HISS gives interstitial O in a-InGaZnO₄ at a reduced density of 5.53 g/cm³ (remark: a learned potential made the glass; not checked against measurements; it may sooner change its charge at most sites; a lower hop is often missed) a standard deviation over sites of the lowest single-hop barrier (charge 0, the O-O bond passes to another pair of O) of 0.24 eV.

HISS predicts that interstitial chlorine in amorphous indium gallium zinc oxide (In:Ga:Zn = 1:4:1) (remark: a learned potential made the glass; not checked against measurements; a lower hop is often missed; one hop doesn't show how mobile it is) has a σ(E_m,min) over sites, Cl single hop, q = -1 of 0.67 eV.